Mg2ZnSn2 (space group Ibam); r2SCAN meta-GGA; wavelength (dip in reflectance) 670 nm; reflectance (dip in reflectance) 54 %
Rh$_4$ScLa$_2$Si$_3$ (space group P$\bar{4}$m2); r2SCAN meta-GGA; wavelength (dip in reflectance) 440 nm; reflectance (dip in reflectance) 42 %